Calculated properties

r²SCAN + SOC predicts that Al2Co9Ta [No. 123] has a local orbital moment on Ta for spin quantisation along the c axis of 0.022 μB and an orbital contribution to the Ta magnetic moment with spins oriented along the a axis of 0.028 μB.

r²SCAN+U predicts that V2(SO4)3 [C2/c] (at 300 K) has a median mean free path of heat carriers of 21 nm and a median lifetime of heat-carrying phonons of 5.7 ps.